ZrSi (zirconium monosilicide) in Cmcm, atomic site-swapping disorder, LRO parameter 0.75, ordered = 1, random = 0, no phonons, orientation-averaged by LDA + Kubo-Greenwood on PBEsol geometries (remark: not checked against measurements; the lattice partly rebuilt itself on relaxing; a cell changed shape, which a film might not allow) => residual resistivity 178 μΩ cm
SiH2OC(CH3)(CHC(CH3)(O)) adsorbed on Ni/Si-terminated NiSi(010) (axes b < a < c) by optB88-vdW//rev-vdW-DF2 (remark: the same calculation in rev-vdW-DF2 missed its lab check; some starts fell apart, so it may be short-lived) => formation energy (against CH4(g), H2O(g), SiH4(g) and H2(g)) 1.88 eV
NiAl (nickel monoaluminide) in Pm-3m, vacancy-mediated Pt diffusion, on the Al sublattice, in a pair with one Al vacancy by optB86b-vdW on r2SCAN geometries (remark: the same calculation in r2SCAN missed its lab check; an upper bound) => activation energy of diffusion at a fixed vacancy concentration 1.78 eV
Si2N2O (amorphous, surface groups per nm²: 1.7 NH2, 3.4 OH, 3.4 NH), etch step (*NH)2(*O)SiF + HF(g) → (*NH)2SiF2 + *OH (HF breaking the Si-O back bond), Si site with initial bond lengths Si–F 1.59 Å, Si–O 1.64 Å, Si–N 1.69 and 1.71 Å, 1.64 Å bond cleaved, 1.18 nm² cell by r2SCAN+rVV10 (remark: one patch of a glass that a learned potential made; one site of one small amorphous model; the surface is metastable, as it has a lower form) => highest occupied level of the slab (before the step, relative to vacuum) -5.53 eV, lowest unoccupied level of the slab (before the step, relative to vacuum) -1.09 eV, change in the cell's outward dipole (at the transition state, from the surface before the step) -0.21 e Å, Hirshfeld charge of the reacting O atom (at the transition state) -0.18 e
reaction Rh(EtCp)(chd)(g) + 2 HCHO(g) → Rh(s) + C6H6(g) + 7/2 C2H2(g) + 2 CO(g) + 4 H2(g), chd: 1,3-cyclohexadiene by rev-vdW-DF2 (remark: this method missed its lab check, putting depositions too far uphill) => electronic reaction energy 9.24 eV, reaction free energy with each gas at 1 bar (200 °C) 2.93 eV, reaction free energy with each gas at 1 bar (300 °C) 1.84 eV, reaction free energy with each gas at 1 bar (400 °C) 0.74 eV
clean TiN(100) surface, MoO2Cl2 adsorbed on a full inhibitor layer of hexanethiol (bound by HexSH → C6H13S* + ½ H2; 5.6 per nm²), A = 1.78 nm², P = 10 Pa by transition-state theory on r2SCAN+rVV10 (remark: not checked against measurements; its electronic state is in doubt; with estimated vibrations) => log10 of the equilibrium fractional coverage by the intact molecule, ignoring reactions (400 °C) -10.6
bare Co(0001), reaction C4H9S* → C4H9* + S* at a full inhibitor layer of butanethiol (bound by BuSH → C4H9S* + ½ H2; 6.1 per nm²), 1.47 nm² cell by transition-state theory on rev-vdW-DF2//r2SCAN+rVV10 (remark: r2SCAN+rVV10 missed its lab check on layers' densities and losses; other bonds change too) => Arrhenius activation energy of the forward reaction (250 °C) 0.89 eV, log10 of the rate constant of the forward reaction in s⁻¹ (250 °C) 4.6, log10 of the forward rate per site in s⁻¹, ignoring the reverse reaction (250 °C) 4.6
amorphous InGaZnO4 (cooled at 270 K/ps), Ga atom (with a share of the trapped electrons; neighbours O at 1.87, 1.93 and 2.06 Å; nearest metal In at 2.85 Å; 1.55 Å from the defect) at an O vacancy (charge 0; the missing O was bonded to 2 In, 1 Ga and 1 Zn; nearest metals Ga at 1.5 Å, Zn at 2.2 Å, In at 2.3 Å, In at 2.8 Å and Ga at 3.3 Å) by LAK ΔSCF on r2SCAN geometries (remark: not checked against measurements; a learned potential made the glass) => core-level Ga 2p binding-energy shift (relative to its element's mean in the defect-free film) -0.65 eV
model of the native oxide film on cobalt, wurtzite CoO(0001) with bridging OH at a surface density of 5.7 nm⁻², reaction O-H* + HfCl4 → O-HfCl3* + HCl, lateral cell area: 1.40 nm² by r2SCAN+rVV10 (remark: not checked against measurements; other bonds change too) => reaction energy (from the separated reactants to the adsorbed products) -2.25 eV, reaction energy (from the separated reactants to the separated products) -1.85 eV, desorption energy of the gaseous product 0.40 eV
dissociative ionization of gaseous In(OH) by electron impact yielding In⁺ + OH + 2 e⁻ by PBE0-D3(BJ)//ωB97X-D3(BJ) (remark: not checked against measurements) => thermochemical threshold energy at 0 K 9.70 eV
gas-phase dissociative ionization e⁻ + ZrCp(NMe2) → Zr(NMe2)⁺ (rearranged) + Cp + 2 e⁻ by ωB97M-V//ωB97X-D3(BJ) (remark: not checked against measurements) => thermochemical threshold energy at 0 K 10.11 eV
gas-phase reaction Ru(CO)5 → Ru(CO)4 + CO by PBE0-D3(BJ) (remark: the same calculation in ωB97M-V missed its lab check) => reaction enthalpy at 298 K 140.5 kJ/mol, reaction entropy at 298 K and 1 bar 164 J/(mol K)
gaseous GeH2(OH)⁺, singlet, cation of: dihydrido(hydroxo)germanium by ωB97X-D3(BJ) => zero-point energy 0.796 eV, lowest harmonic wavenumber 576 cm-1, highest harmonic wavenumber 3812 cm-1
an isolated pair of neutral Os and Au atoms, lowest electronic state found, relative to the separate atoms by scalar-relativistic MP2 (remark: not checked against measurements; lacks spin-orbit coupling, which matters here; less sure, as one determinant describes the pair poorly) => interaction energy (2 Å apart) 1.099 eV
C–Pb pair (neutral atoms, isolated), lowest-lying state found, taken as positive with the positive pole at Pb by scalar-relativistic r2SCAN => dipole moment (0.2 Å apart) 1.47 D, dipole moment (0.25 Å apart) 2.21 D, dipole moment (0.3 Å apart) 1.29 D, dipole moment (0.35 Å apart) 0.20 D, dipole moment (0.4 Å apart) -1.01 D, dipole moment (0.45 Å apart) -2.28 D
Al(CH3)3 adsorbed on Al-terminated RuAl(100) precovered with 1.2 (EtCp) per nm², simulation cell of 1.61 nm² in the surface plane by rev-vdW-DF2 (remark: the search may have missed a lower arrangement of the layer) => shortest bond from adsorbate Al to surface Al 2.60 Å, shortest bond from adsorbate Al to surface Ru 2.67 Å, shortest bond from adsorbate C to surface Al 2.25 Å, longest Al-C bond length within the adsorbate 2.14 Å
Ga4Ti2Zr in I4/mmm, structure optimized with r2SCAN by r2SCAN with spin–orbit coupling + Boltzmann transport with a constant relaxation time (remark: the same calculation in r2SCAN missed its lab check on Hall coefficients for a constant mean free path; so anisotropic that a polycrystal's value can lie far from the mean) => ordinary weak-field Hall coefficient at 295 K (negative if electron-like) (field along a) 3.12 ×10⁻¹⁰ m³/C, ordinary weak-field Hall coefficient at 295 K (negative if electron-like) (field along c) 4.13 ×10⁻¹⁰ m³/C, ordinary weak-field Hall coefficient at 295 K (negative if electron-like) (averaged over directions) 3.46 ×10⁻¹⁰ m³/C
the gas-phase reaction [InMe]2 → 2 InMe by ωB97M-V//PBE0-D3(BJ) => dissociation enthalpy at 298 K 24.2 kJ/mol, Gibbs energy of reaction at 298 K and 1 bar -11 kJ/mol, Gibbs energy of reaction at 500 K and 1 bar -39 kJ/mol, Gibbs energy of reaction at 700 K and 1 bar -68 kJ/mol
Ir(111) with a terrace O coverage of 1.0 nm⁻², etch step *IrO + *O → IrO2(g) (the Ir is an adatom, and takes O from the terrace), lateral cell area of 1.02 nm² by r2SCAN+rVV10 => Ir-O distance at the transition state (a bond that the reaction forms) 2.44 Å, Ir-O distance at the transition state (a bond that the reaction breaks, shortest of 3) 1.98 Å, Ir-O distance at the transition state (a bond that the reaction breaks, longest of 3) 3.74 Å, lower bound on the transition state's imaginary frequency 225 cm-1
surface reaction cyclo[C(CH2CH3)(O)CHCHCHCH](a) → CH3CH2C(O)CHCHCHCH(a) on the Ru(0001) facet by harmonic transition-state theory on r2SCAN+rVV10//rev-vdW-DF2 (remark: the same calculation in rev-vdW-DF2 missed its lab check on barriers) => log10 of the forward rate constant in s⁻¹ (200 °C) 7.4, log10 of the forward rate constant in s⁻¹ (300 °C) 8.4, log10 of the forward rate constant in s⁻¹ (400 °C) 9.1, log10 of the backward rate constant in s⁻¹ (300 °C) 0.4
interstitial Ba atom in fluorinated silicate glass (SiOF) containing 7% F, charge 0 e, most stable site in each amorphous cell, cell-averaged by DD-PBE0 on r2SCAN geometries (remark: not checked against measurements; the glass is a bond-switching model) => solution energy (against a free Ba atom) -2.29 eV
polar orthorhombic (Pca21) HfO2 with La on 3.12% of the cation sites, Al on 3.12% of the cation sites and compensating vacancies on 1.56% of the O sites, stress-free, one quasi-random Hf30LaAlO63 cell by r2SCAN (remark: not checked against measurements) => Hill bulk modulus 200 GPa, Hill shear modulus 109 GPa
gaseous TiH4⁺, doublet, rearranged, cation of: titanium tetrahydride by ωB97X-D3(BJ) => zero-point energy 0.780 eV, lowest harmonic wavenumber 470 cm-1, highest harmonic wavenumber 3352 cm-1
Si substituting for Al at the Σ3 (112)[1-10] symmetric tilt grain boundary in L12 Al3Sc, areal solute density 0.61 atoms/nm² by PBEsol (remark: not checked against measurements) => segregation energy from the same sort of site in bulk Al3Sc (negative if bound) (most stable site) -0.58 eV